{"formula": "GaAuV₆", "sg": "C2/m, monoclinic", "xc": "r2SCAN meta-GGA", "Au local moment [μ_B]": 0.04}
{"formula": "GaZn₂Pt₃", "sg": "P3̄m1, trigonal", "xc": "r2SCAN meta-GGA", "first-neighbor distance r(Pt–Ga) [Å]": 2.63, "first-neighbor distance r(Pt–Zn) [Å]": 2.63}
{"formula": "C₆H₈AuN₃", "sg": "C2/m, monoclinic", "xc": "HSE06 hybrid DFT", "calculated bandgap [eV]": 2.42}
{"formula": "Bi₂Zr₆Sb", "sg": "P6̄2m, hexagonal", "xc": "r2SCAN meta-GGA", "real dielectric function ε1(633 nm)": -5.4, "Im(ε) at 633 nm": 21}
{"formula": "NiMg₂Ge₂", "sg": "C2/m, monoclinic", "xc": "r2SCAN meta-GGA", "N(EF) [per eV per atom]": 0.31}
{"formula": "IrTa₃Zr₂", "sg": "P6₃/mmc, hexagonal", "xc": "r2SCAN meta-GGA", "colour parameter L*": 82, "CIELAB red-green coordinate a*": 0.00, "yellowness (b*)": 7, "chroma in the CIE L*a*b* colour space": 7}
{"formula": "V₃Ti₃Sb₂", "sg": "Pmm2, orthorhombic", "xc": "r2SCAN meta-GGA", "distance between nearest titanium atoms [Å]": 2.54, "first-neighbor distance r(Ti–V) [Å]": 2.54, "distance between nearest vanadium atoms [Å]": 2.54, "first-neighbor distance r(V–Sb) [Å]": 2.83, "first-neighbor distance r(Ti–Sb) [Å]": 2.84}
{"formula": "GdKFr₂Cl₆", "sg": "Fm3̄m, cubic", "xc": "r²SCAN+rVV10", "energy above the hull (EAH) [meV per atom]": 0.0, "volumetric mass density [g/cm³]": 4.08, "ΔHf (incl. SOC) [eV per atom]": -2.502}
{"formula": "ZnPd₃Ni", "sg": "C2/c, monoclinic", "xc": "r2SCAN meta-GGA", "Ni 3d orbital occupancy per atom": 8.7, "normalized first moment of the occupied Ni 3d projected density of states about EF [eV]": -1.97, "Pd 4d orbital occupancy per atom": 9.4, "normalized first moment of the occupied Pd 4d projected density of states about EF [eV]": -2.87, "Zn 3d orbital occupancy per atom": 10, "normalized first moment of the occupied Zn 3d projected density of states about EF [eV]": -7.13}
{"formula": "RhGe", "sg": "Pnma", "xc": "r2SCAN meta-GGA", "unscreened Drude plasma energy [eV]": 4.15, "minimum unscreened plasma energy over polarizations [eV]": 2.49, "lowest bulk plasmon energy [eV]": 20.45, "αs (opaque sample) [%]": 51, "light transmittance τv of a 10 nm layer [%]": 21, "energy width ΔE of the hyperbolic window [eV]": 0.26}
{"formula": "Rb₂HAsO₄·2H₂O", "sg": "P2₁/c, monoclinic", "xc": "r2SCAN meta-GGA", "E_f [eV per atom]": -1.43}
{"formula": "KLuC₂O₆", "sg": "C2/c, monoclinic", "xc": "r²SCAN+SOC", "r2SCAN+SOC band gap [eV]": 5.11}